First-principles data

Ca₅P₃H (P6₃/mcm), (101̄1) face, terminated by a half-occupied layer of Ca₂H, with P beneath by r2SCAN meta-GGA => surface energy σ 0.84 J m-2
SrCa4O5 (C2/m), (101) surface, ending in SrCa4O5 over SrCa4O5 by r2SCAN meta-GGA => surface energy σ 0.73 J m-2
Y₂Rh₃Ge (R3̄m), (101̄1) face, terminated by a half-occupied layer of Rh, with Y beneath by r2SCAN meta-GGA => surface energy σ 1.67 J m-2
D022-TiGa3 (I4/mmm), (112) surface, ending in TiGa3 over TiGa3 by r2SCAN meta-GGA => surface energy σ 1.34 J m-2
Ba2Cu2ThS5 (C2/m), (10-1) surface, ending in half a plane of Cu over S and S by r2SCAN meta-GGA => surface energy σ 0.39 J m-2
GST-225 (Cm), (010) face, Ge₂Sb₂Te₅-terminated, with Ge₂Sb₂Te₅ beneath by r2SCAN+rVV10 => surface energy σ 0.32 J m-2
Sc2Zr2O7 (C2/m), (110) surface, ending in O over O and Sc by r2SCAN meta-GGA => surface energy σ 1.21 J m-2
zirconium disilicide (Fddd), (010) face, Si-terminated, with Zr beneath by r2SCAN meta-GGA => surface energy σ 1.42 J m-2
silver(I) carbonate (P2₁/m), (100) face, terminated by 2 O, with 2 Ag beneath by r2SCAN meta-GGA => surface energy σ 0.34 J m-2
Na2TiF6 (P321), (10-10) surface, ending in F over F by r2SCAN meta-GGA => surface energy σ 0.41 J m-2
gamma-trilithium phosphate, (100) face, Li₂O₂-terminated, with PO beneath by r2SCAN meta-GGA => surface energy σ 0.59 J m-2
gamma-lithium orthothiophosphate, (010) face, Li₂S₂-terminated, with PS beneath by r2SCAN meta-GGA => surface energy σ 0.27 J m-2
ZrCu2P2 (P-3m1), (10-11) surface, ending in Cu over P by r2SCAN meta-GGA => surface energy σ 0.75 J m-2
MnGa₄ (Im3̄m), (110) face, terminated by a half-occupied layer of Ga, with MnGa₂ beneath by r2SCAN meta-GGA => surface energy σ 1.31 J m-2
Y₅Mg₁₃Cu₅ (Cmcm), (001) face, terminated by a half-occupied layer of Mg, with Mg and Mg beneath by r2SCAN meta-GGA => surface energy σ 0.94 J m-2
Gd(NO3)(OH)2 (P21), (10-1) surface, ending in half a plane of O over N (out of NO), O (out of GdO), O, Gd (out of GdO), O (out of NO), H, H, half a plane of O and 2 O by r2SCAN+rVV10 => surface energy σ 0.68 J m-2
Ca₃Au (Pnma), (001) face, Au-terminated, with Ca beneath by r2SCAN meta-GGA => surface energy σ 0.67 J m-2
Hf3Si (Pm-3m), (110) surface, ending in half a plane of Hf over HfSi by r2SCAN meta-GGA => surface energy σ 1.97 J m-2
strontium-intercalated graphite (SrC₆), (0001) face, terminated by a half-occupied layer of Sr, with 6 C beneath by r2SCAN meta-GGA => surface energy σ 0.58 J m-2
Ba2MgC6O6N6 (R-3), (0001) surface, ending in Ba over C3O3N3 by r2SCAN meta-GGA => surface energy σ 0.39 J m-2
BaCF (C2/m), (20-1) surface, ending in F over C by r2SCAN meta-GGA => surface energy σ 0.35 J m-2
Ba4WN4Cl2 (P21/m), (100) surface, ending in half a plane of Ba over N by r2SCAN+rVV10 => surface energy σ 0.61 J m-2
anglesite (lead sulphate), (001) face, terminated by 2 O, with S beneath by r2SCAN meta-GGA => surface energy σ 0.40 J m-2
BiTeS (C2/m), (001) face, Bi-terminated, with TeS beneath by r2SCAN+rVV10 => surface energy σ 0.29 J m-2